hexagonal ZrN [P6_3/mmc], -1% biaxial strain in the (11-20) plane by r²SCAN → DOS within ~0.2 eV of EF 0.253 states/eV per atom, energy difference ΔE with respect to the unstrained lattice 4.538 meV atom⁻¹, average of the two in-plane principal stresses (tension taken as positive) -5.915 GPa
CuSn3O4 [P4mm], +2% biaxial strain in the (001) plane by rev-vdW-DF2 → DOS within ~0.2 eV of EF 0.243 states/eV per atom, energy difference ΔE with respect to the unstrained lattice 7.437 meV atom⁻¹, average of the two in-plane principal stresses (tension taken as positive) 3.524 GPa
tetragonal CoRuSi2 [P4/mmm], at 9 GPa by GGA-PBEsol → DOS within ~0.2 eV of EF 0.438 states/eV per atom
alpha-Ti by GGA-PBEsol → DOS within ~0.2 eV of EF 1.066 states/eV per atom, average band velocity magnitude at EF 2.733 10⁵ m/s
rhombohedral CoMoSi4 [R-3m] by r²SCAN → DOS within ~0.2 eV of EF 0.366 states/eV per atom
CeRhCd2In3 [P-4m2], +3% biaxial strain in the (100) plane, other dimensions held by GGA-PBEsol → DOS within ~0.2 eV of EF 1.399 states/eV per atom, spin polarisation near the Fermi level 61.11 %, largest on-site spin moment 0.597 μB, energy difference ΔE with respect to the unstrained lattice 20.53 meV atom⁻¹, average of the two in-plane principal stresses (tension taken as positive) 4.742 GPa
ReSSe [P-3m1], on the lattice of WSSe by PBE+D3(BJ) → DOS within ~0.2 eV of EF 0.706 states/eV per atom
tetragonal InCr2 [I4/mmm] by r²SCAN → DOS within ~0.2 eV of EF 0.776 states/eV per atom, average band velocity magnitude at EF 3.425 10⁵ m/s
orthorhombic TiZrSiGe [Pmm2], +3% uniaxial strain along [100], other dimensions held by WC → DOS within ~0.2 eV of EF 0.542 states/eV per atom, average band velocity magnitude at EF 3.529 10⁵ m/s
cubic CuIn2 [Fm-3m], at 20 GPa, started as I4/mmm by LDA → DOS within ~0.2 eV of EF 0.268 states/eV per atom, average band velocity magnitude at EF 13.43 10⁵ m/s
orthorhombic Sn2CGe [Pmn2_1], at 3 GPa by GGA-PBE → DOS within ~0.2 eV of EF 0.086 states/eV per atom
bcc Fe, +1.5% biaxial strain in the (111) plane by LDA → DOS within ~0.2 eV of EF 0.896 states/eV per atom, average band velocity magnitude at EF 4.148 10⁵ m/s, spin polarisation near the Fermi level 43.20 %, largest on-site spin moment 2.237 μB, energy difference ΔE with respect to the unstrained lattice 6.157 meV atom⁻¹, average of the two in-plane principal stresses (tension taken as positive) 6.415 GPa; vs expt.: unstrained Fe (bcc, Im-3m): ordered moment 2.22 μB (for Fe, polarised neutron diffraction)
hexagonal TaYLi [P6_3/mmc], on the lattice of LiScTa by r²SCAN → DOS within ~0.2 eV of EF 1.007 states/eV per atom
CuSiP2 [I-42d], +1.2% biaxial strain in the (001) plane by LDA → DOS within ~0.2 eV of EF 0.559 states/eV per atom
orthorhombic BAlAsSb [Pmm2] by GGA-PBEsol (remark: doubtful) → DOS within ~0.2 eV of EF 0.067 states/eV per atom
C2GeSi5 [Cm] by GGA-PBE → DOS within ~0.2 eV of EF 0.245 states/eV per atom
tetragonal FeSbAsS [P4/nmm] by LDA → DOS within ~0.2 eV of EF 0.755 states/eV per atom, spin polarisation near the Fermi level -47.78 %, largest on-site spin moment 1.702 μB
monoclinic Sn2Ni3Sb2 [Cm], +1% biaxial strain in the (001) plane by LDA → DOS within ~0.2 eV of EF 0.414 states/eV per atom, energy difference ΔE with respect to the unstrained lattice 1.949 meV atom⁻¹, average of the two in-plane principal stresses (tension taken as positive) 1.792 GPa
cubic BiPdRhLi [F-43m] by GGA-PBE → DOS within ~0.2 eV of EF 0.787 states/eV per atom, average band velocity magnitude at EF 3.812 10⁵ m/s
VOS [Pmn21], on the lattice of TaOS by vdW-DF → DOS within ~0.2 eV of EF 0.318 states/eV per atom, spin polarisation near the Fermi level 97.64 %, largest on-site spin moment 1.157 μB
PtCuAl2 [P21] by r²SCAN → DOS within ~0.2 eV of EF 0.239 states/eV per atom
monoclinic FeCrB8 [P2/m], +2.4% biaxial strain in the (001) plane by LDA (remark: doubtful: the average over energy may be far from the value at the Fermi level itself, and can even change the other way) → DOS within ~0.2 eV of EF 0.206 states/eV per atom
TaNbAsP [Imm2], +0.8% uniaxial strain along [010] by r²SCAN → DOS within ~0.2 eV of EF 0.135 states/eV per atom, energy difference ΔE with respect to the unstrained lattice 0.747 meV atom⁻¹, uniaxial tensile stress (negative in compression) 1.813 GPa
orthorhombic CrGeTe2 [Pnnm], +1.6% biaxial strain in the (001) plane, other dimensions held by GGA-PBE → DOS within ~0.2 eV of EF 0.258 states/eV per atom, spin polarisation near the Fermi level 98.65 %, largest on-site spin moment 3.461 μB, energy difference ΔE with respect to the unstrained lattice 3.821 meV atom⁻¹, average of the two in-plane principal stresses (tension taken as positive) 1.648 GPa
WNbS2Se2, two-dimensional structure by GGA-PBEsol → DOS within ~0.2 eV of EF 0.528 states/eV per atom
fcc Au by r²SCAN → DOS within ~0.2 eV of EF 0.272 states/eV per atom, average band velocity magnitude at EF 14.16 10⁵ m/s, Hill-averaged shear modulus GH 18.34 GPa, E_VRH 52.92 GPa, single-crystal elastic constant C11 169.2 GPa, single-crystal elastic constant C12 147.4 GPa; vs expt.: shear modulus 28 GPa (fcc, polycrystal), Young's modulus 81 GPa (hard), C11 186 GPa (fcc), C12 157 GPa (single crystal, 298 K, adiabatic)
Pt2Ni2GeSi3 [Pm], +1% biaxial strain in the (010) plane by GGA-PBE → DOS within ~0.2 eV of EF 0.356 states/eV per atom, energy difference ΔE with respect to the unstrained lattice 1.506 meV atom⁻¹, average of the two in-plane principal stresses (tension taken as positive) 1.794 GPa
LaPtSi [I41md] by LAK → DOS within ~0.2 eV of EF 0.553 states/eV per atom
rhombohedral MnBiO3 [R3m] by r²SCAN+rVV10 → DOS within ~0.2 eV of EF 0.123 states/eV per atom, spin polarisation near the Fermi level 100 %, largest on-site spin moment 3.807 μB; vs expt.: MnBiO3 (monoclinic perovskite, C2): ordered moment 3.2 μB (for Mn, 20 K, neutron powder diffraction)
orthorhombic Al2NiTi [Pmn2_1] by GGA-PBEsol → DOS within ~0.2 eV of EF 0.724 states/eV per atom
cubic V6SiAs [Pm-3], -1% uniaxial strain along [001] by GGA-PBE → DOS within ~0.2 eV of EF 1.050 states/eV per atom, energy difference ΔE with respect to the unstrained lattice 0.993 meV atom⁻¹, uniaxial tensile stress (negative in compression) -2.588 GPa
antifluorite SnMg2 by optB88-vdW → DOS within ~0.2 eV of EF 0.076 states/eV per atom